Calculated properties

Within DFT (r2SCAN), the H-P pair (interstitial H and P on Mo's site) in Mo (Im-3m) (108-site supercell, 3.63 Å apart, sharing 1 host neighbour, H beside 4 Mo) is found to have a displacement of P off the lattice site of 0.03 Å.